{"compound": "β-silicon nitride", "system": "Oᵢ-Oᵢ complex, charge -1, spin 1/2, about C1 symmetry, nucleus: N with 1 N at 1.36 Å and 2 Si at 1.73 to 1.75 Å, 1.36 Å from the atom with the most spin", "method": "PBEsol on HSE06 geometries", "isotropic ¹⁴N hfcc [MHz]": -2.72, "¹⁴N anisotropic hyperfine constant b (A∥ = a + 2b) [MHz]": 5.41, "Voronoi atomic spin population ρ [electrons]": 0.104}
{"compound": "GaN (gallium(III) nitride)", "system": "point defect V(N), charge +2, spin 1/2, about C3v symmetry, nucleus: N with 4 Ga at 1.90 to 1.97 Å, 1.9 Å from the atom with the most spin, mean of 3 alike", "method": "PBEsol on HSE06 geometries", "remark": "this charge is never the stable one", "isotropic ¹⁴N hfcc [MHz]": 4.45, "¹⁴N anisotropic hyperfine constant b (A∥ = a + 2b) [MHz]": 1.32, "e²Qq/h (¹⁴N) [MHz]": 0.63, "Voronoi atomic spin population ρ [electrons]": 0.027}